| Compound | Space group | Case | Functional | Remark | Result |
|---|---|---|---|---|---|
| RuCuZn₂ | P4/mmm | neutral Zn-site vacancy, pure-element reservoirs, 32-atom supercell | GGA-PBEsol | - | defect formation enthalpy ΔHf 2.4 eV |
| Ta₃Mo | Pmma | neutral Ta-site vacancy (site 1 of 3), cell size N_atoms = 32 | r²SCAN | - | density of states within about 0.4 eV of the Fermi energy 1.007 states/eV per atom |
| MgAg₅Zn₂ | I4/mcm | neutral Zn-site vacancy, pure-element reservoirs, 32-atom supercell | HSE | doubtful: it includes the strain energy of another functional's geometry | defect formation enthalpy ΔHf 0.4 eV |
| BaHg₂ | Imma | (110)-oriented surface, film thickness 8.6 Å | r²SCAN | - | nearest-neighbor distance averaged over all atoms 3.169 Å; vertical distance between the film's topmost and bottommost nuclei 7.904 Å; shortest nearest-neighbor distance 3.005 Å |